Simulation summary

Y4CNS2 [P2/m] / r²SCAN+SOC / average DOS within approximately ±0.2 eV of the Fermi level: 0.212 states/eV per atom
PtSe [R3m], (0001)-plane biaxial strain: +2% / GGA-PBEsol / average DOS within approximately ±0.2 eV of the Fermi level: 0.478 states/eV per atom / energy difference ΔE with respect to the unstrained lattice: 8.088 meV per atom / average of the two in-plane principal stresses (tension taken as positive): 3.309 GPa
Ca2Li3Ga [Cm] / GGA-PBEsol / average DOS within approximately ±0.2 eV of the Fermi level: 0.593 states/eV per atom / Hill shear modulus: 12.47 GPa / Young's modulus (Voigt–Reuss–Hill average): 31.61 GPa / intraband plasma frequency ω_p (isotropic average): 2.970 eV / orientationally averaged ρλ figure of merit: 22.37 10⁻¹⁶ Ω m² / ν_VRH: 0.268
V2Fe [P-3m1], lattice parameters set to V2Ru values / HISS+SOC / average DOS within approximately ±0.2 eV of the Fermi level: 0.216 states/eV per atom
BaSc2Ag3 [P4/mmm] / DFT-LDA / average DOS within approximately ±0.2 eV of the Fermi level: 0.805 states/eV per atom
ZrRu3B [Pm-3m] / MS1 / average DOS within approximately ±0.2 eV of the Fermi level: 0.382 states/eV per atom
LiZrSe2 [P-3m1], +0.75% uniaxial strain along [0001] / HSEsol / average DOS within approximately ±0.2 eV of the Fermi level: 0.343 states/eV per atom / mean Fermi velocity ⟨v_F⟩: 6.091 10⁵ m/s / energy difference ΔE with respect to the unstrained lattice: 0.333 meV per atom / tension-positive uniaxial stress: 0.660 GPa
HfPt4 [I4/m] / MS0 / average DOS within approximately ±0.2 eV of the Fermi level: 1.026 states/eV per atom